Computed values

formula; symmetry; method; result
GdAg₂; I4/mmm, tetragonal; r2SCAN; "plasma frequency ωp 3.98 eV; √⟨v_F²⟩ 6.15 ×10⁵ m/s; electrical resistivity times electron MFP 20.3 ×10⁻¹⁶ Ω m²; minimum plasma energy ħω_p 3.65 eV; largest intraband plasma frequency 4.14 eV; ρ × λ (best axis) 19.4 ×10⁻¹⁶ Ω m²"
Ca₂Au₂Zn; Immm, orthorhombic; r2SCAN; "plasma frequency ωp 5.21 eV; √⟨v_F²⟩ 7.77 ×10⁵ m/s; electrical resistivity times electron MFP 14.8 ×10⁻¹⁶ Ω m²; minimum plasma energy ħω_p 4.42 eV; largest intraband plasma frequency 5.60 eV; ρ × λ (best axis) 12.9 ×10⁻¹⁶ Ω m²"
V₂AlSb₃; P4̄m2, tetragonal; r2SCAN; "plasma frequency ωp 1.24 eV; √⟨v_F²⟩ 2.38 ×10⁵ m/s; electrical resistivity times electron MFP 81.1 ×10⁻¹⁶ Ω m²; minimum plasma energy ħω_p 1.13 eV; largest intraband plasma frequency 1.30 eV; ρ × λ (best axis) 75.1 ×10⁻¹⁶ Ω m²"
La₄SiBiN; Cmcm, orthorhombic; r²SCAN+rVV10; "plasma frequency ωp 2.17 eV; √⟨v_F²⟩ 3.24 ×10⁵ m/s; electrical resistivity times electron MFP 36.0 ×10⁻¹⁶ Ω m²; minimum plasma energy ħω_p 1.58 eV; largest intraband plasma frequency 2.46 eV; ρ × λ (best axis) 29.9 ×10⁻¹⁶ Ω m²"
WCoB; Pnma; r2SCAN; "plasma frequency ωp 1.87 eV; √⟨v_F²⟩ 2.70 ×10⁵ m/s; electrical resistivity times electron MFP 40.1 ×10⁻¹⁶ Ω m²; minimum plasma energy ħω_p 1.56 eV; largest intraband plasma frequency 2.28 eV; ρ × λ (best axis) 28.3 ×10⁻¹⁶ Ω m²"
PaRuP; P6̄m2, hexagonal; r2SCAN; "plasma frequency ωp 3.05 eV; √⟨v_F²⟩ 3.70 ×10⁵ m/s; electrical resistivity times electron MFP 20.6 ×10⁻¹⁶ Ω m²; minimum plasma energy ħω_p 2.34 eV; largest intraband plasma frequency 4.11 eV; ρ × λ (best axis) 12.1 ×10⁻¹⁶ Ω m²"
CaCu5-type YbNi₅; -; r2SCAN; "plasma frequency ωp 4.11 eV; √⟨v_F²⟩ 2.24 ×10⁵ m/s; electrical resistivity times electron MFP 9.70 ×10⁻¹⁶ Ω m²; minimum plasma energy ħω_p 3.93 eV; largest intraband plasma frequency 4.46 eV; ρ × λ (best axis) 8.31 ×10⁻¹⁶ Ω m²"
Y₆As₅Te; C2/m, monoclinic; r²SCAN+rVV10; "plasma frequency ωp 3.19 eV; √⟨v_F²⟩ 7.54 ×10⁵ m/s; electrical resistivity times electron MFP 36.9 ×10⁻¹⁶ Ω m²; minimum plasma energy ħω_p 3.11 eV; largest intraband plasma frequency 3.31 eV; ρ × λ (best axis) 33.6 ×10⁻¹⁶ Ω m²"
WNi₄Pt₃; C2/m, monoclinic; r2SCAN; "plasma frequency ωp 2.83 eV; √⟨v_F²⟩ 2.31 ×10⁵ m/s; electrical resistivity times electron MFP 16.0 ×10⁻¹⁶ Ω m²; minimum plasma energy ħω_p 2.69 eV; largest intraband plasma frequency 2.94 eV; ρ × λ (best axis) 14.5 ×10⁻¹⁶ Ω m²"
ordered V₃Ge₀.₅Si₀.₅; Pm3̄, cubic; r2SCAN; "plasma frequency ωp 3.35 eV; √⟨v_F²⟩ 2.27 ×10⁵ m/s; electrical resistivity times electron MFP 10.8 ×10⁻¹⁶ Ω m²; transport spin polarization Pt -22 %"
Y₃Ni₃Ir; Cmcm, orthorhombic; r2SCAN; "plasma frequency ωp 2.54 eV; √⟨v_F²⟩ 2.81 ×10⁵ m/s; electrical resistivity times electron MFP 23.1 ×10⁻¹⁶ Ω m²; minimum plasma energy ħω_p 1.82 eV; largest intraband plasma frequency 3.35 eV; ρ × λ (best axis) 14.5 ×10⁻¹⁶ Ω m²"
CaScAu₂Ga₂; P3̄m1, trigonal; r2SCAN; "plasma frequency ωp 4.74 eV; √⟨v_F²⟩ 6.84 ×10⁵ m/s; electrical resistivity times electron MFP 16.1 ×10⁻¹⁶ Ω m²; minimum plasma energy ħω_p 4.41 eV; largest intraband plasma frequency 4.89 eV; ρ × λ (best axis) 15.7 ×10⁻¹⁶ Ω m²"